First-principles data

Task: estimate the r²SCAN result for Mn2CuSbN (space group P4/mmm).
Answer: volume 14.1 Å³/atom

Q: What does r²SCAN give for FeSi$_3$ (space group P-1, no. 2) (remark: the magnetic order is undecided)?
A: The net moment is 0.05 μB/atom.

Task: estimate the AFQMC on cohesion (against r2SCAN) result for PON (space group I212121).
Answer: correction by AFQMC to the cohesive energy -0.02 eV per atom

Task: estimate the r2SCAN+rVV10 result for VRhS$_4$ (space group P1, no. 1).
Answer: density 4.69 g/cm³, energy above competing phases 59 meV/atom, cohesive energy 4.62 eV/atom and states at Fermi level 0.39 per eV per atom

Task: estimate the r²SCAN result for Ag2HfO3 (space group P31m).
Answer: density 8.06 g/cm³, energy above competing phases 53 meV/atom and cohesive energy 5.36 eV/atom

Task: estimate the r²SCAN result for NiLaB (space group Cmce, no. 64).
Answer: net moment 0.00 μB/atom

Q: What does r²SCAN give for the (011) surface of Zn$_2$PtSc (space group Pmmn, no. 59)?
A: The surface energy is 1.40 J/m2.

Q: What does r²SCAN give for Al$_2$MgSiN$_4$ (space group Pmn2$_1$, no. 31)?
A: The volume is 10.5 Å³/atom.